Simulation summary

formula	case	functional	remark	log10 of the forward rate constant in s⁻¹ (200 °C)	log10 of the forward rate constant in s⁻¹ (300 °C)	log10 of the forward rate constant in s⁻¹ (400 °C)
reaction CH$_{3}$CH(CH$_{3}$)OH* → CH$_{3}$CH(CH$_{3}$)O* + H* on Ru(0001) precovered with 2.9 TMM per nm²	1.02 nm² cell, tmm: trimethylenemethane	harmonic transition-state theory on RPBE//rev-vdW-DF2	may be too fast, as any rise to the separated fragments isn't counted; the reactant is unbound in this method, so this means little	-11.0	-7.2	-4.5